Formula	Space group	Case	Theory	Remark	(1-/0) defect level above the top of the valence band [eV]
Aurivillius-phase SBT	Cmc2_1	Ru substitutional on Bi	G₀W₀@r2SCAN + r2SCAN relaxation energies	less sure for a partly filled d or f shell; the host's gap is unsure; not converged with the cell's size; not checked against measurements	3.39